Simulation summary

Q: What does PBE0-D3(BJ)//ωB97X-D3(BJ) give for the gas-phase dissociative ionization e⁻ + Zn(tBu)2 → Zn(tBu) + tBu⁺ + 2 e⁻ (remark: not checked against measurements)?
A: The 0 K thermochemical threshold energy is 8.92 eV.

Task: estimate the HSE06 on r2SCAN geometries result for an O atom (of a hydroxyl; neighbours In at 2.13 Å (which has 6 O), In at 2.13 Å (5 O); H at 0.982 Å; 0.98 Å from the defect) at interstitial H (charge +1; as a hydroxyl; nearest metals Ga at 2.4 Å, In at 2.7 Å, In at 2.8 Å, Ga at 3.1 Å and Ga at 3.3 Å) in amorphous oxide of In and Ga in the atomic ratio 1:1 (remark: such values missed their lab check; a learned potential made the glass).
Answer: ¹⁷O quadrupolar coupling constant C_Q 6.95 MHz and electric-field-gradient (EFG) asymmetry η 0.68

Task: estimate the rev-vdW-DF2 result for Ni(C₂H₄)Cl* dissociation into NiCl* and C₂H₄* on the Al/Ni-terminated NiAl(110) surface (remark: this method missed its lab check; only an estimate, as no saddle converged).
Answer: activation energy from the adsorbed reactant 0.96 eV

Q: What does r2SCAN+rVV10 give for the ligand transfer O* + SO2Cl2 → O-SO2Cl* + Cl*, which hands Cl to a top Ga atom (originally bonded to 3 O) on bare beta-Ga₂O₃(010) (1.37 nm² surface cell) (remark: the surface is metastable, as it has a lower form)?
A: The d(Cl–Ga) of the new bond in the product is 2.25 Å and the d(S–O) of the new bond in the product is 1.50 Å.